Calculated properties

* gaseous ScCl2(NCO), name: dichloro(isocyanato)scandium: binary-encounter-Bethe (BEB) theory on Hartree-Fock orbitals with an ωB97M-V threshold (remark: not checked against measurements; Hartree-Fock's electronic state may differ from DFT's) total electron-impact ionization cross section Q_ion(100 eV) 12.7 Å², total electron-impact ionization cross section Q_ion(200 eV) 10.3 Å², total electron-impact ionization cross section Q_ion(500 eV) 6.18 Å², total electron-impact ionization cross section Q_ion(1000 eV) 3.78 Å²
* SiBrN(CH3)2 adsorbed on Si-terminated ZrSi2(021) (axes c < a < b): r2SCAN+rVV10//rev-vdW-DF2 (remark: the same calculation in rev-vdW-DF2 missed its lab check) E_f vs. CH4(g), NH3(g), SiH4(g), HBr(g) and H2(g) -0.41 eV
* amorphous InGaZnO_x (In/Ga/Zn molar ratio 2/3/1), H atom (of a hydroxyl; nearest O at 0.971 and 2.07 Å; its O has Ga at 1.88 Å (which has 5 O), In at 2.21 Å (6 O)) at interstitial H (charge +1; as a hydroxyl; nearest metals Ga at 2.4 Å, In at 2.4 Å, Zn at 2.5 Å, Ga at 2.6 Å and Ga at 2.9 Å): r2SCAN meta-GGA (remark: such values missed their lab check, which had only other elements; a learned potential made the glass) C_Q(²H) 0.277 MHz, asymmetry parameter η of the electric field gradient tensor 0.07
* wet-etch step in which aqueous F⁻ breaks the Ge-Sn bond of the GeSn cluster model GeH2(OH)-SnH3, explicit solvation by 3 extra waters, 1 molar etchant, direct channel, not via an adduct: PBE0-D3(BJ)/SMD//B3LYP-D4 (remark: this method missed its lab check; the change with temperature is unreliable) log10 of the per-bond transition state theory rate in s⁻¹ at 80 °C in 1 M etchant -8.0
* tantalum nitride (space group #187), WC prototype, [2-1-10] tensile loading, all other stresses zero: r2SCAN meta-GGA ΔV/V0 at 1% tensile strain 0.6 %, ΔV/V0 at 2.5% tensile strain 1.5 %, ΔV/V0 at 5% tensile strain 3.0 %, ΔV/V0 at 7.5% tensile strain 4.5 %, ΔV/V0 at 10% tensile strain 6.0 %, ΔV/V0 at 12.5% tensile strain 7.5 %
* amorphous InGaZnO4, In atom (bonded to 6 O; 3.65 Å from the defect) at an O vacancy holding one H (charge -1; as H on metal; the missing O was bonded to 1 In, 1 Ga and 2 Zn; nearest metals Ga at 1.7 Å, Zn at 2.0 Å, Zn at 2.4 Å, In at 3.1 Å and Ga at 3.2 Å): HSE06 on r2SCAN geometries (remark: such values missed their lab check, which had only other elements; a learned potential made the glass; it may ionize in a larger cell; metals trap two of the electrons, and in HSE06 such forms are almost never as stable as charge +1) indium-115 quadrupolar coupling C_Q 191 MHz
* clean W(110), reaction Mo(NtBu)2(NMe2)2 → Mo(NtBu)2(NMe2)* + NMe2* (Mo(NtBu)2(NMe2)2 = bis(tert-butylimido)bis(dimethylamido)molybdenum) at a full inhibitor layer of bis(dimethylamino)dimethylsilane (bound by SiMe2(NMe2)2 → SiC4H12N* + C2H6N*; 1.3 per nm²), less one molecule per cell,, A = 1.48 nm², P = 10 Pa: transition-state theory on optB88-vdW//r2SCAN+rVV10 (remark: not checked against measurements; an unconfirmed saddle; the inhibitors move aside, over an unknown barrier; with estimated vibrations) log10(r_net / s⁻¹) per site at 150 °C, competing reactions neglected 4.2, log10(r_net / s⁻¹) per site at 250 °C, competing reactions neglected 4.1, log10(r_net / s⁻¹) per site at 350 °C, competing reactions neglected 4.1
* monoclinic zirconia (space group #14), interstitial hydrogen atom next to an interstitial hydrogen atom, charge -1, spin 1/2, about C1 symmetry, nucleus: Zr with 7 O at 2.05 to 2.28 Å, 5.72 Å from the atom with the most spin: r2SCAN on HSE06 geometries (remark: not checked against measurements; this charge is never the stable one) e²qQ/h (⁹¹Zr) -23.6 MHz
* Si replacing Al at the 180° (21-30) DW in wurtzite-phase AlN, inversion domain boundary (IDB*) stepping via migration of its kinks, kink spacing 2½ cells, -2% biaxial strain normal to the polar axis, q = +1, 81 Å² of wall per defect: PBEsol on r2SCAN+rVV10 geometries (remark: not checked against measurements) clean-wall barrier for an equal wall area 1.161 eV
* otherwise clean (001) surface of GaAs in the β2(2×4) structure, reaction AsH2* + H* → AsH* + H2(g) (elimination from an adsorbed fragment; the group's H leaves with the other site's H) at a threefold atom at the trench's edge and the dimer atom that it bears (Ga-AsH2 and As-H), 2.55 nm² supercell: RPBE//r2SCAN+rVV10 (remark: not checked against measurements; the path's product lies well above the lowest) ΔE to the non-interacting products (reaction energy) 1.46 eV, ΔEr to the adsorbed product state, prior to desorption 1.47 eV, energy of desorption of the gaseous product -0.01 eV
* interstitial O in a TiN(001)/m-HfO2(010)/TiN(001) stack with an excess of 7.5 O per nm², electrode outer plane, interface 2, 9.4×10¹³/cm²: LAK (remark: one site in one model; the defect moves or rebonds away from this site) Bader charge on O -1.31 e
* an adlayer of NiCp on Ni-terminated δ-Ni2Si(100) (axes b < a < c), 1.05 nm² cell: rev-vdW-DF2 (remark: not checked against measurements; lies above a mixture of thinner and denser layers in rev-vdW-DF2) E_form per adsorbate (mean, 2.9 nm⁻², reference states Ni(s), CH4(g), H2(g)) 4.78 eV
* perovskite CaZrO3, (110) film at 0% biaxial strain, space group P-1: DFT-LDA (remark: not checked against measurements) strain energy relative to the unstrained cell 11.6 meV per formula unit, mean biaxial stress (negative if compressive) -0.3 GPa
* Hf(NH)F3 adsorbed on Hf/N-terminated HfN(100): rev-vdW-DF2 shortest Hf-N distance (adsorbate Hf, surface N) 2.04 Å, d_min(Hf_ads-Hf_surf) 3.06 Å, shortest F-Hf distance (adsorbate F, surface Hf) 2.19 Å, shortest N-Hf distance (adsorbate N, surface Hf) 2.19 Å, longest intra-adsorbate Hf-F bond length 2.17 Å, r(Hf–N) within the adsorbate 1.96 Å
* Si–O bond cleavage in Si(OSiH3)2F-OSiH3 (SiO2 cluster model) by two HF molecules in aqueous solution, reactants plus 3 explicit H2O, preformed etchant complex conc. 1 M, associative mechanism: ωB97M-V/C-PCM//B3LYP-D4 (remark: this method missed its lab check) ΔGPC relative to isolated reactants (T = 25 °C) 36.1 kJ/mol
* interstitial H near the interface of pseudomorphic Si on Si0.75Ge0.25(001), 8.2 Å into the Si0.75Ge0.25 from interface 1, bonded to 2 Si at charge +1, bonded to 1 Si at charge -1, Fermi level at the VBM of Si0.75Ge0.25, against H2 molecules: HSE06 hybrid DFT (remark: one site in one model; not checked against measurements) defect formation energy in charge state +1 1.00 eV, defect formation energy in charge state 0 1.76 eV, defect formation energy in charge state -1 2.05 eV
* Al(N(CH3)2)3 adsorbed on Al/Rh-terminated RhAl(110) precovered with 12.4 F per nm², supercell area of 1.77 nm²: rev-vdW-DF2 (remark: this method missed its lab check on clean surfaces; the surface itself rearranges; the layer rearranges into a higher form than its reference, and a lower one may exist; an adsorbed state may be short-lived; the layer has a lower arrangement that the search missed; may include a further rebuilding of the surface) adsorption energy ΔE_ads (exothermic negative) -2.59 eV
* polar dissociation of an isolated SnS2 molecule to SnS⁺ and S⁻ by electron impact: PBE0-D3(BJ)//ωB97X-D3(BJ) (remark: not checked against measurements) 0 K thermochemical threshold energy 9.47 eV
* isolated neutral Ne–Na atom pair, lowest state found, E(AB) − E(A) − E(B): scalar-relativistic Hartree-Fock (remark: not checked against measurements) interatomic potential energy U(r) at r = 1.4 Å 5.133 eV, interatomic potential energy U(r) at r = 1.5 Å 3.233 eV, interatomic potential energy U(r) at r = 1.6 Å 2.072 eV, interatomic potential energy U(r) at r = 1.8 Å 0.924 eV, interatomic potential energy U(r) at r = 2 Å 0.483 eV, interatomic potential energy U(r) at r = 2.2 Å 0.301 eV
* single Cu adatom at an A-type step on Cu(111) with 50% Al in the edge row, at every other site: RPBE (remark: the added element's arrangement is assumed) adsorption energy difference between the foot of the step and the terrace (step minus terrace, negative if the step is favored) -0.623 eV
* layered hexagonal (held flat) AlN with La on 16.7% of the cation sites, clamped to the wurtzite phase's (0001) plane at -2% biaxial strain, one quasi-random Al40La8N48 cell: r2SCAN meta-GGA (remark: not checked against measurements) energy difference from the wurtzite film, E − E_film(wurtzite) 462.5 meV per formula unit
* GaN(0001) with OH and H2O coadsorbed in a 3:1 ratio and occupying all top-layer Ga sites, band of the torsion of OH bonded to Ga (the 4th highest in wavenumber of 4 such; one mode per cell), 1.0 nm² surface cell: rev-vdW-DF2 (remark: the slab has an unscreened polarization field) harm. freq. 405 cm^-1
* amorphous In2O3, In atom (bonded to 5 O at 2.07 to 2.38 Å), defect-free, quenched sample 4: r2SCAN meta-GGA (remark: such values missed their lab check, which had only other elements; a learned potential made the glass) indium-115 quadrupolar coupling C_Q 269 MHz, asymmetry parameter η of the electric field gradient tensor 0.57
* ruthenium (space group #194), free-standing [2-1-10] NW (diameter 0.44 nm), 3 atoms/cell, 300 K, I ∥ wire axis: PBEsol on rescaled r2SCAN geometries (remark: not checked against measurements) ballistic conductance Gb 3.17 G₀, ballistic conductance per unit area 1.65 ×10¹⁵ S/m², ballistic conductance per unit area relative to bulk 1.13, σ/σ_bulk in the constant relaxation time approximation with τ = τ_bulk 0.603, majority-spin fraction of the ballistic conductance 38 %